{"compound": "Sr5Si3", "space_group": "I4/mcm", "method": "r²SCAN", "elastic constant (C11) [GPa]": 67.1, "elastic constant (C12) [GPa]": 16.3, "elastic constant (C13) [GPa]": 22.2, "elastic constant (C33) [GPa]": 51.4, "elastic constant (C44) [GPa]": 24.2, "elastic constant (C66) [GPa]": 32.1}
{"compound": "LiPdIrF6", "space_group": "P-31c", "method": "r²SCAN", "field gradient Vzz (Li) [×10²¹ V/m²]": -0.022, "field gradient's asymmetry (Li)": 0.00, "quadrupole coupling size (Li) [MHz]": 0.021, "highest NQR line (Li) [MHz]": 0.011, "field gradient Vzz (F) [×10²¹ V/m²]": 15.2, "field gradient's asymmetry (F)": 0.59}